bare rutile TiO2(110), ordered monolayer of the thiol C6H6S (R-SH → RS* + H*, R = phenyl, H* on a surface anion), 2.61 molecules per nm², 1 per cell by rev-vdW-DF2 (remark: sensitive to the slab's thickness) => average number of bonds formed with the substrate 1 per molecule, S(molecule)–Ti(surface) bond length 2.44 angstrom
bare (111)-oriented platinum surface, ordered monolayer of C6H6O (R-OH → RO* + ½ H2, R = phenyl), grafting density 4.28 molecules/nm², 2 per simulation cell by rev-vdW-DF2 => average number of bonds formed with the substrate 1.5 per molecule, average O–Pt bond length (molecule–surface) 2.08 angstrom, C(molecule)–Pt(surface) bond length 2.17 angstrom
bare tetragonal SrTiO3(001), TiO2-ended, ordered monolayer of the thiol C6H6S (R-SH → RS* + H*, R = phenyl, H* on a surface anion), 3.3 molecules per nm², 1 per cell by rev-vdW-DF2 => average number of bonds formed with the substrate 2 per molecule, S(molecule)–Ti(surface) bond length 2.40 angstrom, C(molecule)–Ti(surface) bond length 2.85 angstrom